Calculated properties

Q: What does DFT-PBEsol give for the (0 1 0) face of BaScCuSe3 (P21/m, No. 11) (4.0 Å slab)?
A: The ionization potential is 5.06 eV.

Task: estimate the PET-OMat-S (machine-learned potential) result for Ru2Ni2Cu3 (R3m, No. 160).
Answer: shear modulus (Hill average) 83.64 GPa, Young's modulus (Hill average) 219.0 GPa, elastic constant C11 338.7 GPa, elastic constant C12 145.3 GPa, elastic constant C13 108.3 GPa and elastic constant C33 322.8 GPa

Q: What does DFT-PBEsol give for Pt substituting for Au in Zr2AuAg (I4/mmm) (1 in 8)?
A: The density of states within about 0.4 eV of the Fermi level is 0.931 states/eV per atom.

Task: estimate the HSE03 result for Mn4Pd5Ag (P4/mmm, No. 123) (remark: not the ground state).
Answer: density of states within about 0.4 eV of the Fermi level 0.297 states/eV per atom, spin polarisation near the Fermi level -20.69 % and largest spin moment on one atom 4.465 μB

Q: What does DFT-PBEsol give for the (1 0 0) face of Mg3PdCu (Cmcm, No. 63) (4.5 Å slab) (remark: doubtful)?
A: The density of states within about 0.2 eV of the Fermi level is 0.509 states/eV per atom.

Task: estimate the r²SCAN+rVV10 result for lead-site iridium (site 1 of 2) in Pb3O4 (Pbam, No. 55) (substitution level 1/12).
Answer: substitution energy 0.60 eV

Q: What does DFT (LDA) give for CaCu2O3 (Pmmn, No. 59) (remark: doubtful: it includes the strain energy of another functional's geometry)?
A: The formation energy is -1.63 eV/atom.

Task: estimate the r²SCAN+D3(BJ) result for a sheet of ordered MoS1.5Te0.5 (C2/m, No. 12) (1L nanosheet).
Answer: theoretical smallest direct gap 1.588 eV

Task: estimate the DFT-HSE06 result for vanadium-site hafnium in alpha-Zn3V2O8 (substitution level 1/4) (remark: doubtful: it includes the strain energy of another functional's geometry).
Answer: substitution energy 0.72 eV

Q: What does r²SCAN+rVV10 give for a neutral Se vacancy in Cr2S3Se (P3m1) (24-atom cell, from the pure elements) (remark: doubtful: the cells may be in different spin or electronic states, so their differences needn't come from the stated change)?
A: The formation energy is 1.24 eV.

Task: estimate the DFT-PBEsol result for the (1 1 0) face of IrNi4Zn5 (P4/mmm, No. 123) (6.2 Å slab).
Answer: mean distance to the nearest neighbour 2.445 Å, distance between the film's outermost nuclei 4.433 Å and shortest distance between two atoms 2.376 Å

Q: What does DFT (LDA) give for InAlNSb (P3m1)?
A: The density of states within about 0.4 eV of the Fermi level is 0.166 states/eV per atom.

Task: estimate the DFT-r2SCAN result for a neutral La vacancy in CaLaPt4Sn2 (P-6m2) (32-atom cell).
Answer: density of states within about 0.4 eV of the Fermi level 0.445 states/eV per atom

Q: What does DFT-PBEsol give for Ti2Al3 (P4/m, No. 83)?
A: The lowest optical phonon at the zone centre (negative if imaginary) is 186.3 cm⁻¹.

Task: estimate the vdW-DF3-opt2 result for Mo5Si3 (C2/c, No. 15).
Answer: density of states within about 0.4 eV of the Fermi level 0.662 states/eV per atom

Q: What does optPBE-vdW give for aluminum-site germanium in MnAlF5 (Cmcm, No. 63) (substitution level 1/6) (remark: doubtful: the run may have ended in a false, metastable or unconverged electronic or spin state)?
A: The net spin moment of the cell is 29 μB.

Task: estimate the PET-OMAD-S (machine-learned potential) result for HfZr2Rh3 (Immm, No. 71).
Answer: volume 17.5 Å³/atom

Task: estimate the DFT-PBEsol result for YScSi (I4/mmm, No. 139).
Answer: lowest optical phonon at the zone centre (negative if imaginary) 111.2 cm⁻¹

Q: What does BEEF-vdW give for the (0 1 0) face of double perovskite La2ZnTiO6 (11.2 Å slab)?
A: The electron affinity is 3.03 eV.

Q: What does DFT (LDA) give for platinum-site gallium in Li2PtH6 (Fm-3m, No. 225) (substitution level 1/8)?
A: The net spin moment of the cell is 1 μB and the largest spin moment on one atom is 0.044 μB.

Q: What does DFT-r2SCAN give for a neutral hafnium-on-tantalum antisite in HfTaB4 (P6/mmm, No. 191) (supercell of 54 atoms)?
A: The density of states within about 0.4 eV of the Fermi level is 0.203 states/eV per atom.

Q: What does WC give for platinum-site lead in Pt2B (P63/mmc, No. 194) (substitution level 1/16) (remark: doubtful: it includes the strain energy of another functional's geometry)?
A: The substitution energy is 1.27 eV.

Q: What does EAM (force field) give for Fe3Co3Ni (I4mm, No. 107)?
A: The elastic constant C44 is 100.9 GPa, the Poisson's ratio (Hill average) is 0.354, the longitudinal speed of sound in a polycrystal is 4.979 km/s, the transverse speed of sound in a polycrystal is 2.369 km/s and the elastic Debye temperature is 353.1 K.

Task: estimate the vdW-DF2 result for palladium-site platinum (next to 2 Co, 5 Ni and 5 Pd) in Co2Pd3Ni3 (Cm, No. 8) (substitution level 1/9).
Answer: density of states within about 0.4 eV of the Fermi level 1.334 states/eV per atom, spin polarisation near the Fermi level -60.02 %, net spin moment of the cell 19.07 μB and largest spin moment on one atom 1.805 μB